Li4Sc3Zr7Ir8Cu3Sn6Sb4 (Pm), (001) surface
functional: DFT (r2SCAN)
remark: may be polar
specific surface energy: 1.65 J/m^2

Ir$_{3}$P$_{2}$Rh (110) (I4$_{1}$md)
functional: DFT (r2SCAN)
specific surface energy: 1.97 J/m^2